DFT results

FeRh2Pd [P4mm]; PET-OMat-S (machine-learned potential); minimum optical phonon frequency ω_min at the Γ point (imaginary modes negative): 97.10 cm⁻¹
PdPtCo2O4 [#10]; PET-MAD-S 1.6 (machine-learned potential); minimum optical phonon frequency ω_min at the Γ point (imaginary modes negative): 118.7 cm⁻¹
delta-titanium nitride, uniaxial strain ε = +1.5% along [111]; MEAM (force field); minimum optical phonon frequency ω_min at the Γ point (imaginary modes negative): 537.8 cm⁻¹
ordered Sc0.5In0.5N [#156]; PBEsol; minimum optical phonon frequency ω_min at the Γ point (imaginary modes negative): 121.3 cm⁻¹; one-third of the trace of the high-frequency dielectric tensor: 6.928
L12 VPd3; PBE (remark: not the ground state); minimum optical phonon frequency ω_min at the Γ point (imaginary modes negative): 131.5 cm⁻¹
HfGeSiO6 [P2]; SevenNet-l3i5 (machine-learned potential); minimum optical phonon frequency ω_min at the Γ point (imaginary modes negative): -80.81 cm⁻¹
W2MoN3 [#187]; SevenNet-l3i5 (machine-learned potential); minimum optical phonon frequency ω_min at the Γ point (imaginary modes negative): 58.86 cm⁻¹
Zn6S3Se2Te [P3m1]; PET-MAD-S 1.6 (machine-learned potential); minimum optical phonon frequency ω_min at the Γ point (imaginary modes negative): 33.17 cm⁻¹